At the revPBE level, a nitrogen atom occupying an oxygen lattice site (N_O) (next to 2 Nb) in tetragonal Ba2RuNbO6 (barium ruthenium niobium oxide) [P4/mmm, tetragonal] (8.33% N) (remark: doubtful) shows a total magnetic moment per cell of 2.961 Bohr magnetons and a largest atomic spin magnetic moment of 1.023 Bohr magnetons.
At the HSE06+D3(BJ) level, a cadmium atom occupying an indium lattice site (Cd_In) (next to 1 As and 3 Sb) in trigonal In3PAsSb [P3m1, trigonal] (1 in 12) (remark: doubtful) shows a total magnetic moment per cell of 0.022 Bohr magnetons and a largest atomic spin magnetic moment of 0.002 Bohr magnetons.
At the PBE level, a neutral vacancy on the silicon sublattice (V_Si) (site 2 of 4) in trigonal SnSi4C5 [P3m1, trigonal] (30-atom cell) (remark: doubtful: the moment doesn't fit the electron count, so bands are partly filled on this k-mesh) shows a total magnetic moment per cell of 1.604 Bohr magnetons and a largest atomic spin magnetic moment of 0.291 Bohr magnetons.
At the r2SCAN level, a neutral vacancy on the scandium sublattice (V_Sc) in tetragonal ScInN2 (scandium indium nitride) [P4/mmm, tetragonal] (32-atom cell) (remark: doubtful: the moment doesn't fit the electron count, so bands are partly filled on this k-mesh) shows a total magnetic moment per cell of 2.84 Bohr magnetons and a largest atomic spin magnetic moment of 0.296 Bohr magnetons.